Computed values

When La4P3N [Pm-3m] is calculated with GGA-PBEsol (remark: doubtful: it includes the strain energy of another functional's geometry), the ΔE<sub>mix</sub> vs. Fm-3m LaN and Fm-3m LaP is 186.1 meV atom⁻¹.